First-principles data

r2SCAN+U gives FeAs₃O₉ (space group Cc) a rms displacement at 298 K (O, a) of 0.105 Å, a rms displacement at 298 K (O, b) of 0.118 Å and a rms displacement at 298 K (O, c) of 0.110 Å. DFT-r2SCAN gives CaBi₂HfO₆ (space group R3) a rms displacement at 298 K (O, c) of 0.098 Å and a rms displacement at 298 K (O, perpendicular to c) of 0.100 Å. r2SCAN+rVV10 predicts that SnGeTe₂ (space group Pm) has a rms displacement at 298 K (Sn, a) of 0.119 Å, a rms displacement at 298 K (Sn, b) of 0.116 Å, a rms displacement at 298 K (Sn, c) of 0.120 Å, a rms displacement at 298 K (Ge, a) of 0.133 Å, a rms displacement at 298 K (Ge, b) of 0.138 Å and a rms displacement at 298 K (Ge, c) of 0.128 Å. r2SCAN+rVV10 gives CoCrSe₂ (space group Pmm2) a rms displacement at 298 K (Se, a) of 0.102 Å, a rms displacement at 298 K (Se, b) of 0.101 Å and a rms displacement at 298 K (Se, c) of 0.109 Å. r2SCAN+rVV10 gives ZnGa₂Te₃S (space group P1) a rms displacement at 298 K (Te, a) of 0.104 Å, a rms displacement at 298 K (Te, b) of 0.105 Å, a rms displacement at 298 K (Te, c) of 0.105 Å, a rms displacement at 298 K (S, a) of 0.110 Å, a rms displacement at 298 K (S, b) of 0.108 Å and a rms displacement at 298 K (S, c) of 0.101 Å. DFT-r2SCAN predicts that KLiN₂H₄S₂O₆ (space group P2₁) has a rms displacement at 298 K (K, a) of 0.165 Å, a rms displacement at 298 K (K, b) of 0.147 Å, a rms displacement at 298 K (K, c) of 0.141 Å, a rms displacement at 298 K (Li, a) of 0.134 Å, a rms displacement at 298 K (Li, b) of 0.131 Å and a rms displacement at 298 K (Li, c) of 0.143 Å. r2SCAN+rVV10 gives Ag₂InGaTe₂Se₂ (space group C2) a rms displacement at 298 K (Ga, a) of 0.126 Å, a rms displacement at 298 K (Ga, b) of 0.121 Å, a rms displacement at 298 K (Ga, c) of 0.128 Å, a rms displacement at 298 K (Te, a) of 0.132 Å, a rms displacement at 298 K (Te, b) of 0.140 Å and a rms displacement at 298 K (Te, c) of 0.127 Å. r2SCAN+rVV10 gives HgCd2Te2Se (space group Cmc21) a rms displacement at 298 K (Hg, a) of 0.193 Å, a rms displacement at 298 K (Hg, b) of 0.200 Å, a rms displacement at 298 K (Hg, c) of 0.194 Å, a rms displacement at 298 K (Cd, a) of 0.160 Å, a rms displacement at 298 K (Cd, b) of 0.164 Å and a rms displacement at 298 K (Cd, c) of 0.165 Å.